Calculated properties

amorphous InGaZnO4 with a surface OH density of 6.9 nm⁻², O atom (in ClH2OSi; bonded to H and Si; donating an H bond to O) of the adsorbed product of the step O-SiHCl2* + H2O → O-SiHCl(OH)* + HCl (earlier: SiHCl3 binds at O-H and loses Cl as HCl), adsorbate coverage of 0.86 per nm²
functional: r2SCAN ΔSCF on r2SCAN+rVV10 geometries
remark: not checked against measurements; one small patch, and a learned potential made the glass; the surface is metastable, as it has a lower form; the product may have lower forms
core-level O 1s binding-energy shift (relative to O bonded to 2 H in gaseous H2O): -3.23 eV
initial-state part of the O 1s shift (relative to O bonded to 2 H in gaseous H2O): -0.70 eV
final-state (screening) part of the O 1s shift (relative to O bonded to 2 H in gaseous H2O): -2.53 eV

TaN(001)/m-HfO2(001)/TaN(001) stack, O atom (bonded to 2 Hf at 1.90 to 1.95 Å with an angle of 140°; 2.5 Å from the defect's centre; 2.7 Å into the monoclinic HfO2(001) from the electrode's outer plane) at an O vacancy (1.9 Å into the monoclinic HfO2(001) from the electrode's outer plane) in a stack
functional: r2SCAN ΔSCF
remark: atoms' shifts narrowly missed their lab check; one small model of the interface; the stack has a lower, rebuilt form; atoms move off their sites; the shift's zero is unsure by a few tenths of an eV
core-level O 1s binding-energy shift (relative to the mean line 3 to 5.5 Å from the metal in the monoclinic HfO2(001) without the defect): -1.10 eV

clean (100) facet of the cubic polymorph of TaN (distorted structure), O atom (bonded to C, and to Ta of the surface; one of 4 alike) of intact adsorbed dicobalt hexacarbonyl tert-butylacetylene, adsorbate coverage of 0.65 per nm²
functional: PBEsol ΔSCF on r2SCAN+rVV10 geometries
remark: not checked against measurements; the thin slab distorts; the surface is metastable, as it has a lower form; a lower magnetic state wasn't used; partly dissociated, with a bond stretched by over 18%; the slab is probably too thin, so it may be 0.4 eV off
core-level O 1s binding-energy shift (relative to O bonded to C in gaseous CCTBA, after adding the adsorbate-free surface's work function): -3.97 eV

orthorhombic Hf0.5Zr0.5O2 slab between the (111) surfaces of two TiN electrodes, with a further 5.6 O atoms per square nanometre, O atom (bonded to 2 Zr at 2.14 to 2.23 Å, 1 Hf at 2.15 Å and 1 Y at 2.27 Å; bonded to the added Y; 3.8 Å into the orthorhombic Hf0.5Zr0.5O2 from the electrode's outer plane that the polarization points towards) at Y on Hf's site (2.9 Å into the orthorhombic Hf0.5Zr0.5O2 from the electrode's outer plane that the polarization points towards) in a stack
functional: r2SCAN ΔSCF
remark: atoms' shifts narrowly missed their lab check; one small model of the interface; the oxide has a head-to-head domain wall; the shift's zero is unsure by a few tenths of an eV
core-level O 1s binding-energy shift (relative to the mean line 3 to 5.5 Å from the metal in the orthorhombic Hf0.5Zr0.5O2 without the defect): 0.02 eV

Si0.5Ge0.5(100) with every Si–Ge dimer saturated by OH (on Si) and H (on Ge), adjacent dimers in a row oppositely oriented, O atom (in O3Ru; bonded to Ru, and to Si of the surface) of reacted RuO4 (split into O2Ru (on Ge and Si), O (on Si) and O (on Ge and Si)), adsorbate coverage of 0.82 per nm²
functional: HSE06 ΔSCF on r2SCAN+rVV10 geometries
remark: not checked against measurements; one random arrangement of the alloy; other products may be lower; less sure, as electrons probably drifted into a level that the hole pulls down
core-level O 1s binding-energy shift (relative to O bonded to Ru in gaseous RuO4): -4.52 eV

layer of (001)-oriented m-HfO2 with an amorphous SiO2 underlayer, O atom (bonded to 3 Hf at 2.01 to 2.09 Å; 2.4 Å from the defect's centre; 3.3 Å into the monoclinic HfO2 from the interface) at an O vacancy (charge 0; 2.5 Å into the monoclinic HfO2 from the interface) in a stack
functional: r2SCAN ΔSCF on HSE06 geometries
remark: atoms' shifts narrowly missed their lab check; one small model of the interface
core-level O 1s binding-energy shift (relative to the same atom without the defect): 0.03 eV

amorphous Ga-Zn oxide (Ga:Zn = 2:1), O atom (of a hydroxyl; neighbours Ga at 1.84 Å (which has 4 O), Zn at 2.00 Å (4 O); H at 0.973 Å; 0.97 Å from the defect) at interstitial H (charge +1; as a hydroxyl; nearest metals Ga at 2.5 Å, Zn at 2.6 Å, Ga at 3.2 Å, Zn at 3.3 Å and Ga at 3.3 Å)
functional: r2SCAN ΔSCF
remark: a learned potential made the glass; includes a lasting rearrangement of the glass; without the cell's charged background, about 0.2 eV higher per unit of positive charge
core-level O 1s binding-energy shift (relative to its element's mean in the defect-free film): 1.50 eV

pristine anatase TiO2(101), O atom (bonded to C, and to Ti of the surface; one of 2 alike) of intact adsorbed Mo(CO)6, adsorbate coverage of 0.86 per nm²
functional: PBEsol ΔSCF on r2SCAN+rVV10 geometries
remark: not checked against measurements
core-level O 1s binding-energy shift (relative to O bonded to C in gaseous hexacarbonylmolybdenum): -0.41 eV

non-crystalline In–Ga–Zn oxide with [In]:[Ga]:[Zn] = 1:2:1, O atom (of a hydroxyl; neighbours Ga at 1.95 Å (which has 5 O), Zn at 1.97 Å (4 O); H at 0.990 Å; 0.99 Å from the defect) at interstitial H (charge +1; as a hydroxyl; nearest metals Zn at 2.2 Å, Zn at 2.6 Å, Ga at 2.7 Å, Ga at 2.8 Å and In at 2.9 Å)
functional: LAK ΔSCF on r2SCAN geometries
remark: a learned potential made the glass; without the cell's charged background, about 0.2 eV higher per unit of positive charge
core-level O 1s binding-energy shift (relative to its element's mean in the defect-free film): 1.21 eV

rock-salt MgO, Sc_Mg–B_Mg center, charge +2, atom: O with 1 B at 1.41 Å and 4 Mg at 2.18 to 2.25 Å, 1.4 Å from the defect
functional: HSE06 ΔSCF on r2SCAN geometries
remark: such values missed their lab check
core-level O 1s binding-energy shift (relative to the perfect crystal): 2.69 eV

non-crystalline In–Ga–Zn oxide with [In]:[Ga]:[Zn] = 1:3:2, O atom (neighbours Ga at 1.82 Å (which has 4 O), Ga at 1.88 Å (4 O), In at 2.11 Å (5 O)), pristine structure from quench run 6
functional: LAK ΔSCF on r2SCAN geometries
remark: not checked against measurements; a learned potential made the glass
core-level O 1s binding-energy shift (relative to its element's mean in the defect-free film): 0.18 eV

HfO2/SiO2 on strained Si0.5Ge0.5(001) with the in-plane lattice constant of Si, O atom (bonded to 2 Si at 1.64 Å with an angle of 163°; 2.4 Å into the amorphous SiO2 from the Si0.5Ge0.5/SiO2 interface at the channel's upper face) in a stack
functional: r2SCAN ΔSCF on HSE06 geometries
remark: atoms' shifts narrowly missed their lab check; one small model of the interface; the alloy is an ordered stand-in
core-level O 1s binding-energy shift (relative to the mean line inside the amorphous SiO2 on the channel's upper face): 0.09 eV

clean m-ZrO2(001), O atom (in C5H7O2; bonded to C, and to Zr of the surface; accepting an H bond from O) of reacted acetylacetone (enol) (split into C5H7O2 (on Zr) and H (on O)), adsorbate coverage of 0.93 per nm²
functional: PBEsol ΔSCF on r2SCAN+rVV10 geometries
remark: not checked against measurements; the surface is metastable, as it has a lower form; other products may be lower
core-level O 1s binding-energy shift (relative to O bonded to C in gaseous Hacac): 0.49 eV

amorphous SiO2 on amorphous InGaZnO4 (model 2), O atom (bonded to 2 Ga at 1.84 to 1.86 Å and 1 Zn at 2.06 Å; 2.6 Å from the defect's centre; 3.3 Å into the amorphous InGaZnO4 from the interface) at an O vacancy with 2 N in place of 2 O beside it (charge +5; spin moment 1 μB; 4.0 Å into the amorphous InGaZnO4 from the interface) in a stack
functional: r2SCAN ΔSCF on HSE06 geometries
remark: atoms' shifts narrowly missed their lab check; one small model of the interface; the mean of any spin-split line; includes a wider rearrangement of the stack; an unsure alignment; atoms move off their sites; the defect has rebonded away from its first site
core-level O 1s binding-energy shift (relative to the same atom without the defect): 1.75 eV

pristine β-Si3N4(0001), O atom (in C5MoO5; bonded to C, and to Si of the surface; O-C 1.35 Å, O-surface Si 1.66 Å) of reacted Mo(CO)6 (split into C5MoO5 (on N and Si) and CO (on N and Si)), adsorbate coverage of 0.67 per nm²
functional: PBEsol ΔSCF on r2SCAN+rVV10 geometries
remark: not checked against measurements; the surface is metastable, as it has a lower form; other products may be lower
core-level O 1s binding-energy shift (relative to O bonded to C in gaseous hexacarbonylmolybdenum): -1.50 eV

hydroxylated wurtzite ZnO(0001) surface with 5.6 OH per nm² in bridge sites, O atom (bonded to C, and to 2 Zn of the surface) of intact adsorbed hexafluoroacetylacetone (enol), adsorbate coverage of 0.92 per nm²
functional: PBEsol ΔSCF on r2SCAN+rVV10 geometries
remark: not checked against measurements; the slab has an unscreened polarization field; a bond of the surface opens
core-level O 1s binding-energy shift (relative to O bonded to C in gaseous Hhfac): -4.33 eV

a-InZnO (In:Zn = 2:1), O atom (neighbours Zn at 2.06 Å (which has 4 O), In at 2.14 Å (3 O), In at 2.18 Å (6 O), In at 2.22 Å (6 O); 2.82 Å from the defect) at an O vacancy holding one H (charge -1; as H on metal; the missing O was bonded to 3 In; nearest metals In at 1.8 Å, In at 2.1 Å, In at 2.7 Å, In at 3.5 Å and In at 3.6 Å)
functional: HSE06 ΔSCF on r2SCAN geometries
remark: not checked against measurements; a learned potential made the glass; it may ionize in a larger cell; metals trap two of the electrons, and in HSE06 such forms are almost never as stable as charge +1; without the cell's charged background, about 0.2 eV higher per unit of positive charge
core-level O 1s binding-energy shift (relative to its element's mean in the defect-free film): -0.03 eV

non-crystalline In–Ga–Zn oxide with [In]:[Ga]:[Zn] = 1:4:1, O atom (of a hydroxyl; neighbours Ga at 1.93 Å (which has 4 O), Ga at 1.98 Å (5 O); H at 1.003 Å; 1.0 Å from the defect) at interstitial H (charge +1; as a hydroxyl; nearest metals Ga at 2.3 Å, Ga at 2.4 Å, Ga at 2.7 Å, Ga at 3.0 Å and Ga at 3.0 Å)
functional: r2SCAN ΔSCF
remark: a learned potential made the glass; without the cell's charged background, about 0.2 eV higher per unit of positive charge
core-level O 1s binding-energy shift (relative to its element's mean in the defect-free film): 1.25 eV

non-crystalline In–Ga–Zn oxide with [In]:[Ga]:[Zn] = 2:3:1, hydroxyl's O at interstitial H (charge -1; with two electrons trapped on metals)
functional: HSE06 ΔSCF on r2SCAN geometries
remark: a learned potential made the glass; without the cell's charged background, about 0.2 eV higher per unit of positive charge; some sites may ionize in a larger cell; some sites aren't minima in HSE06; some sites include a lasting rearrangement of the glass; most sites are probably less stable than at charge +1
core-level O 1s binding-energy shift (relative to its element's mean in the defect-free film, mean over 34 sites): 0.89 eV
core-level O 1s binding-energy shift (relative to its element's mean in the defect-free film, lowest of 34 sites): -0.08 eV
core-level O 1s binding-energy shift (relative to its element's mean in the defect-free film, highest of 34 sites): 2.32 eV
core-level O 1s binding-energy shift (relative to its element's mean in the defect-free film, mean over the 3 sites where it's bonded to 2 Ga): 1.24 eV
core-level O 1s binding-energy shift (relative to its element's mean in the defect-free film, mean over the 6 sites where it's bonded to 2 In and 1 Ga): 1.41 eV
core-level O 1s binding-energy shift (relative to its element's mean in the defect-free film, mean over the 4 sites where it's bonded to 2 In and 1 Zn): 0.63 eV

HfO2 on indium-terminated (001) InAs, O atom (bonded to 1 Si at 1.68 Å and 2 Hf at 2.15 to 2.40 Å; bonded to the added Si; 1.3 Å into the amorphous HfO2 from the interface) at an In dangling bond (backed by two As and one O) with Si in place of the In (charge +1; spin moment 1 μB; 0.1 Å into the InAs from the interface) in a stack
functional: PBEsol ΔSCF on HSE06 geometries
remark: atoms' shifts narrowly missed their lab check; one small model of the interface; the mean of any spin-split line
core-level O 1s binding-energy shift (relative to the same atom without the defect): 1.28 eV

a-Al2O3 on (-201)-oriented β-Ga2O3, O atom (bonded to 3 Al at 1.78 to 1.84 Å; 4.6 Å from the defect's centre; 3.6 Å into the amorphous Al2O3 from the other interface) at an O vacancy (charge +2; 5.4 Å into the amorphous Al2O3 from the interface) in a stack
functional: PBEsol ΔSCF on HSE06 geometries
remark: atoms' shifts narrowly missed their lab check; one small model of the interface; the glass has partly ordered; includes a wider rearrangement of the stack; atoms move off their sites; includes this model's interface dipole
core-level O 1s binding-energy shift (relative to the mean line inside the β-Ga2O3 without the defect): 1.20 eV
initial-state part of the O 1s shift (relative to the mean line inside the β-Ga2O3 without the defect): 0.17 eV
final-state (screening) part of the O 1s shift (relative to the mean line inside the β-Ga2O3 without the defect): 1.03 eV

non-crystalline In–Ga–Zn oxide with [In]:[Ga]:[Zn] = 10:1:1, O atom (neighbours In at 2.05 Å (which has 4 O), In at 2.11 Å (5 O), In at 2.23 Å (5 O); 2.37 Å from the defect) at an O vacancy holding one H (charge -1; as H on metal; the missing O was bonded to 4 In; nearest metals In at 1.7 Å, In at 1.9 Å, In at 2.6 Å, In at 2.6 Å and In at 4.0 Å)
functional: r2SCAN ΔSCF
remark: not checked against measurements; a learned potential made the glass; it may ionize in a larger cell; metals trap two of the electrons, and in HSE06 such forms are almost never as stable as charge +1; without the cell's charged background, about 0.2 eV higher per unit of positive charge
core-level O 1s binding-energy shift (relative to its element's mean in the defect-free film): 0.02 eV

ordered Hf0.5Zr0.5O2 [#7], Y_Zr–W_Hf center, polar orthorhombic phase, Hf and Zr in alternate (001) planes, charge +1, atom: O with 1 W at 1.90 Å, 1 Y at 2.22 Å and 1 Zr at 2.23 Å, 1.9 Å from the defect
functional: PBEsol ΔSCF on r2SCAN geometries
remark: such values missed their lab check
core-level O 1s binding-energy shift (relative to the same site in the perfect crystal): 0.58 eV
core-level O 1s binding-energy shift (relative to the mean over O's sites in the perfect crystal): 0.36 eV

a-Al2O3 on a-SiO2, O atom (bonded to 1 Si at 1.63 Å and 2 Al at 1.84 to 2.15 Å; 2.7 Å from the defect's centre; 0.3 Å into the amorphous SiO2 from the interface) at an O vacancy with added 2 H (charge 0; 1.3 Å into the amorphous Al2O3 from the interface) in a stack
functional: r2SCAN ΔSCF on HSE06 geometries
remark: atoms' shifts narrowly missed their lab check; one small model of the interface; includes this model's interface dipole
core-level O 1s binding-energy shift (relative to the mean line inside the amorphous Al2O3 without the defect): 0.03 eV

amorphous In-Ga oxide (In:Ga = 3:1), O atom (neighbours In at 2.11 Å (which has 5 O), In at 2.14 Å (5 O), In at 2.25 Å (5 O), In at 2.55 Å (5 O); 2.35 Å from the defect) at an O vacancy (charge +2; the missing O was bonded to 3 In; nearest metals In at 2.2 Å, In at 2.3 Å, In at 2.4 Å, Ga at 3.6 Å and Ga at 3.8 Å)
functional: LAK ΔSCF on r2SCAN geometries
remark: not checked against measurements; a learned potential made the glass; includes a lasting rearrangement of the glass; without the cell's charged background, about 0.2 eV higher per unit of positive charge
core-level O 1s binding-energy shift (relative to its element's mean in the defect-free film): 0.72 eV

amorphous In-Ga oxide (In:Ga = 1:1), O atom (neighbours Ga at 1.83 Å (which has 4 O), Ga at 1.86 Å (5 O), In at 2.16 Å (6 O)), defect-free, quenched sample 6
functional: LAK ΔSCF on r2SCAN geometries
remark: not checked against measurements; a learned potential made the glass
core-level O 1s binding-energy shift (relative to its element's mean in the defect-free film): 0.35 eV

α-cristobalite SiO2 (101) with silanol number αOH = 4.9 nm⁻² (single silanols), O atom (in C8H21HfN2O2; bonded to C and Hf) of the adsorbed product of the step O-Hf(NEtMe)3* + glycol → O-Hf(NEtMe)2(OCH2CH2OH)* + HNEtMe (earlier: Hf(NEtMe)4 binds at O-H and loses NEtMe as HNEtMe), adsorbate coverage of 0.61 per nm²
functional: PBEsol ΔSCF on r2SCAN+rVV10 geometries
remark: not checked against measurements; the product may have lower forms
core-level O 1s binding-energy shift (relative to O bonded to H and C in gaseous glycol, a mean over 2 such atoms): -1.90 eV

InP(110) (clean surface), O atom (bonded to P of the surface) of reacted N2O (split into N2 (with no bond to the surface) and O (on P)), adsorbate coverage of 0.68 per nm²
functional: HSE06 ΔSCF on r2SCAN+rVV10 geometries
remark: not checked against measurements; other products may be lower
core-level O 1s binding-energy shift (relative to O bonded to N in gaseous N2O): -7.81 eV

hexagonal La2O3(0001) hydroxylated to 10.0 OH groups/nm², surface O atom (bonded to 3 La, and to Al of the adsorbate; 0.7 Å below the adsorbate-free surface's top heavy atom) beside the adsorbed product of the step O-H* + AlEt3 → O-AlEt2* + C2H6, adsorbate coverage of 0.83 per nm²
functional: r2SCAN ΔSCF on r2SCAN+rVV10 geometries
remark: its lab check passed, but had no case like this; one of several forms of this termination; the surface is metastable, as it has a lower form; the substrate's O line converged slowly; the product may have lower forms; a little less sure, as it converged slowly
core-level O 1s binding-energy shift (relative to the substrate's own line): 0.66 eV
final-state (screening) part of the O 1s shift (relative to the substrate's own line): 0.54 eV

α-Al2O3 [#167], point defect C_O, charge +4, atom: O with 1 C at 1.32 Å and 2 Al at 1.96 to 1.99 Å, 1.3 Å from the defect
functional: r2SCAN ΔSCF
remark: such values missed their lab check; metastable, as the same atoms form a lower defect
core-level O 1s binding-energy shift (relative to the perfect crystal): 4.53 eV
initial-state part of the O 1s shift (relative to the perfect crystal): 4.93 eV
final-state (screening) part of the O 1s shift (relative to the perfect crystal): -0.40 eV

amorphous Si2N2O with 1.7 NH2, 3.4 OH and 3.4 NH per nm², O atom (in CO; bonded to C; accepting an H bond from N) of reacted CO (turned into CH2NO (with NH2 from the slab, on Si)), coverage 0.85 per nm²
functional: r2SCAN ΔSCF on r2SCAN+rVV10 geometries
remark: not checked against measurements; one small patch, and a learned potential made the glass; the surface is metastable, as it has a lower form; other products may be lower
core-level O 1s binding-energy shift (relative to O bonded to C in gaseous CO): -6.45 eV
initial-state part of the O 1s shift (relative to O bonded to C in gaseous CO): -3.57 eV
final-state (screening) part of the O 1s shift (relative to O bonded to C in gaseous CO): -2.88 eV

amorphous In-Ga oxide (In:Ga = 2:1), O atom (neighbours In at 2.05 Å (which has 4 O), Ga at 2.16 Å (5 O), In at 2.19 Å (5 O), In at 2.53 Å (6 O)), defect-free, quenched sample 6
functional: HSE06 ΔSCF on r2SCAN geometries
remark: not checked against measurements; a learned potential made the glass
core-level O 1s binding-energy shift (relative to its element's mean in the defect-free film): 0.09 eV